crystal & functional & remark & result \\
\hline
MoTe2(0001) (P6_3/mmc) covered by K2PdCl6(111) (Fm-3m) & r2SCAN+rVV10 with HSE06 band edges & - & valence band lineup (film measured from the substrate) -1.61 eV; conduction band lineup (film measured from the substrate) -0.68 eV \\
ZnCr2O4(100) (Fd-3m) covered by IrAs3(100) (Im-3) & r2SCAN+rVV10 with HSE06 band edges & - & valence band lineup (film measured from the substrate) 2.65 eV; conduction band lineup (film measured from the substrate) -0.88 eV \\
Pb2ZrTiO6(110) (I4mm) [perovskite (100)] covered by ZnSnP2(100) (I-42d) & r2SCAN+rVV10 with HSE06 band edges & - & valence band lineup (film measured from the substrate) -0.13 eV \\
Pb0.5Sr0.5HfO3/KSb0.25Ta0.75O3, (001) orientation, at the in-plane lattice constant of KTaO3 & a dielectric-dependent hybrid with spin–orbit coupling & this method failed a lab check: barrier for electrons & conduction band lineup (second layer measured from the first layer) -1.012 eV \\
TaPt3/AlGaAs2(110) metal-semiconductor junction & r2SCAN with HSE06 band edges & this method failed its lab check & electron Schottky barrier 0.85 eV; hole Schottky barrier 0.88 eV \\
LiYF4(112) covered by Mo(110) & r2SCAN+rVV10 with HSE06 band edges & - & electron Schottky barrier 3.84 eV \\
Tl3Co/a-Al2O3 interface & r2SCAN with HSE06 band edges & a learned potential made the glass; doubtful & hole Schottky barrier 4.52 eV \\
I4/mmm Pt2Si(101) on Pnma MoO3(100) & r2SCAN+rVV10 & this method failed a lab check: work of separation & work of separation W_sep 0.66 J/m² \\
Tl(0001) (P6_3/mmc) on top of TaB2(10-11) (P6/mmm) & r2SCAN+rVV10 & - & work of separation W_sep 1.28 J/m²; shortest film–substrate distance 2.57 Å; work function difference (film minus the substrate) -0.83 eV \\
BiTi8O7(010) (Cmmm) on top of SrCuAs(10-12) (P6_3/mmc) & r2SCAN+rVV10 & this method failed a lab check: work of separation & work of separation W_sep 1.19 J/m² \\
NiSi2/Si(111) metal-semiconductor junction, with S segregated at the interface & r2SCAN meta-GGA & - & interfacial energy 0.44 J/m² \\
CoGe(100) (C2/m) on top of Sn(100) (I4_1/amd) & r2SCAN+rVV10 & - & work of separation W_sep 1.87 J/m²; shortest film–substrate distance 2.58 Å; work function difference (film minus the substrate) 0.65 eV \\
MoTe2(001) (P2_1/m) on top of YF3(010) (Pnma) & r2SCAN+rVV10 & - & shortest film–substrate distance 3.12 Å; interface dipole barrier -0.07 eV \\
Ge(110) (Fd-3m) covered by AlGaAs2(100) (P-4m2) [zincblende (110)] & HSE06 hybrid DFT & not checked against measurements & valence band lineup (film measured from the substrate) -0.92 eV; conduction band lineup (film measured from the substrate) 0.13 eV \\
FeNi3(110) (Pm-3m) on top of ZrO2(110) (Fm-3m) & r2SCAN+rVV10 & this method failed a lab check: work of separation & work of separation W_sep 2.66 J/m² \\
P4mm BaTiO3(110) on Fm-3m CaF2(110) & r2SCAN+rVV10 with HSE06 band edges & - & valence band lineup (film measured from the substrate) 3.11 eV; conduction band lineup (film measured from the substrate) -3.10 eV \\